When BaMnSb2O8 in C2/m (constrained to the BaMnAs2O8 lattice) is calculated with DFT (PBEsol), the largest local spin magnetic moment μ_spin is 2.642 μ_B. When CdMnSe2 in Cm (biaxially strained by +1.6% in the (001) plane) is calculated with DFT-LDA, the largest local spin magnetic moment μ_spin is 4.075 μ_B. We ran HSE06 hybrid DFT on Mn6S4SeTe in Cm (on the lattice of Cd6S4SeTe) and found that its largest local spin magnetic moment μ_spin is 4.668 μ_B. When BaRuO4 in I4_1/a is calculated with HSE06 hybrid DFT (remark: not the ground state), the largest local spin magnetic moment μ_spin is 1.140 μ_B. We ran HSE06 hybrid DFT on NaRhF6 in R-3 (+1% (0001) biaxial strain, out-of-plane dimension fixed) and found that its largest local spin magnetic moment μ_spin is 1.364 μ_B. We ran EV93 on Na3Mn2BiO6 in C2 (biaxially strained by +1.5% in the (001) plane) and found that its largest local spin magnetic moment μ_spin is 3.594 μ_B. We ran HSE06 hybrid DFT on Rb2FeF5 in P4/mmm (+3% [001] uniaxial strain) and found that its largest local spin magnetic moment μ_spin is 4.318 μ_B, its strain energy per atom is 4.268 meV atom⁻¹ and its axial stress under uniaxial loading (tensile positive) is 2.360 GPa. As measured, unstrained Rb2FeF5 (Pnma) has an ordered moment of 3.4 μB (for Fe, extrapolated to low temperature, non-collinear, neutron diffraction). When KCoGaF6 in P312 is calculated with HSE06 hybrid DFT, the largest local spin magnetic moment μ_spin is 2.771 μ_B. When NdAgSeTe in R-3m is calculated with GAM, the largest local spin magnetic moment μ_spin is 3.424 μ_B. When TaNi3 in Pm-3m (constrained to the TaRh3 lattice) is calculated with r2SCAN meta-GGA, the largest local spin magnetic moment μ_spin is 0.218 μ_B. We ran HSE06 hybrid DFT on a 2D sheet of CrSe2 (remark: not the ground state) and found that its largest local spin magnetic moment μ_spin is 2.947 μ_B. We ran DFT (PBEsol) on H4MnAs3NS6 in R3 and found that its largest local spin magnetic moment μ_spin is 4.164 μ_B. We ran DFT (PBEsol) on CdMnTe2 in R3m (remark: not the ground state) and found that its largest local spin magnetic moment μ_spin is 4.260 μ_B. When CaCu3O4 in Cmmm (-0.5% [010] uniaxial strain) is calculated with HSE06 hybrid DFT (remark: doubtful), the largest local spin magnetic moment μ_spin is 0.650 μ_B. We ran HSE06 hybrid DFT on Ca2RhZnO6 in C2/m and found that its largest local spin magnetic moment μ_spin is 1.596 μ_B. When Ti3VO8 in Immm (constrained to the HfTi3O8 lattice) is calculated with r2SCAN meta-GGA, the largest local spin magnetic moment μ_spin is 0.900 μ_B. We ran DFT (PBEsol) on Zr2Ti2CrN5 in Cm (spins parallel) and found that its largest local spin magnetic moment μ_spin is 1.838 μ_B, its average DOS within approximately ±0.4 eV of the Fermi level is 0.371 states/eV per atom and its electron spin polarization in an energy window around EF is -5.75 %. We ran DFT-LDA on C14H24N2NiO15P4 in C2/c (at a pressure of 1 GPa) and found that its largest local spin magnetic moment μ_spin is 1.518 μ_B. When BaNiO2 in P3_121 is calculated with r2SCAN meta-GGA, the largest local spin magnetic moment μ_spin is 1.585 μ_B. When Zr4Ir4FeCoNi2Al4 in I-42m (+4.5% biaxial strain in the (001) plane, other dimensions held) is calculated with DFT (PBEsol) (remark: doubtful), the largest local spin magnetic moment μ_spin is 1.060 μ_B. When TiRhCoGe in R3m (biaxially strained by -1.6% in the (0001) plane) is calculated with DFT (PBEsol), the largest local spin magnetic moment μ_spin is 1.126 μ_B and the direction-averaged in-plane stress σip (positive for tension) is -5.969 GPa. We ran DFT (PBEsol) on LiLu2FeO6 in R-3 (120° spin spiral) and found that its largest local spin magnetic moment μ_spin is 2.283 μ_B and its ΔE vs. the FM-start solution is -17.19 meV per Fe atom. We ran HSE06 hybrid DFT on Sr2MnBr6 in R-3 and found that its largest local spin magnetic moment μ_spin is 4.566 μ_B. When Rb2FeO4 in Cmcm (spins ferromagnetic) is calculated with MS2, the largest local spin magnetic moment μ_spin is 1.167 μ_B.